* AuSnBi [F-43m]: RPA@r²SCAN energy difference ΔE with respect to the I4mm phase -25.19 meV per atom
* MgPtGa [P-6m2]: HSEsol (remark: doubtful: it includes the strain energy of another functional's geometry) energy difference ΔE with respect to the I4mm phase -22.37 meV per atom